DFT results

DFT-HSE06 gives Au4In2SbSn in Pmm2 a formation energy from the elements of -0.12 eV per atom. PET-OMat-S (machine-learned potential) gives the Cd_Fe defect (next to 8 Fe) in D03-ordered triiron aluminide (sublattice concentration 1/24) a substitution energy of 1.86 eV. DFT-PBEsol predicts that PSn3Zr5 in P63/mcm has a density of states N(E) averaged over approximately EF ± 0.4 eV of 0.510 states/eV per atom. rev-vdW-DF2 gives the Au2InSb(110) surface in P4/mmm (8.4 Å thick) (remark: doubtful) a density of states N(E) averaged over approximately EF ± 0.2 eV of 0.370 states/eV per atom. r²SCANh predicts that the O_i^0 defect in MgO6Zn5 in P-4m2 (48 atoms/cell) has a calculated max. energy gap near EF of 2.468 eV and a calculated HOMO-LUMO energy gap ΔEHL of 2.468 eV. DFT-HSE06 predicts that NbPd14Ag in P4/mmm has a density of states N(E) averaged over approximately EF ± 0.4 eV of 0.677 states/eV per atom. DFT-r2SCAN gives the Nb2Ta3W5(110) surface in P2/m (4.7 Å thick) a surface energy γ of 3.30 J m⁻². DFT (LDA) predicts that AgHfSc in Pnma has a density of states N(E) averaged over approximately EF ± 0.4 eV of 1.019 states/eV per atom.